{"compound": "InGa₃P₃Sb", "space_group": "P3m1, No. 156", "system": "+1.6% biaxial strain in the (11-20) plane, other dimensions held", "method": "DFT-PBEsol", "energy relative to the unstrained cell [meV/atom]": 5.890, "mean in-plane stress, positive in tension [GPa]": 2.465}
{"compound": "CaO", "system": "+5.4% shear strain between [110] and [001]", "method": "PBEsol+D3(BJ)", "energy relative to the unstrained cell [meV/atom]": 9.424, "shear stress [GPa]": 4.288}
{"compound": "Ba₃Sr₃As₂PBr₃", "space_group": "Cm, No. 8", "system": "+3.6% biaxial strain in the (010) plane, other dimensions held", "method": "SevenNet-0 (machine-learned potential)", "energy relative to the unstrained cell [meV/atom]": 12.24, "mean in-plane stress, positive in tension [GPa]": 1.298}
{"compound": "SrHfV₂O₈", "space_group": "C2/m, No. 12", "system": "+1.5% uniaxial strain along [001], other dimensions held", "method": "PET-OMat-S (machine-learned potential)", "energy relative to the unstrained cell [meV/atom]": 0.964, "uniaxial stress, positive in tension [GPa]": 1.273}